When tetragonal Cu2GeSe4 [I-42m] is calculated with DFT (r2SCAN), the mean ε2 over 800–2500 nm (interband only, no Drude term) is 13.

We ran DFT (r2SCAN) on tetragonal AlGaNi4Mn2 [P4/mmm] and found that its mean ε2 over 800–2500 nm (interband only, no Drude term) is 8.6.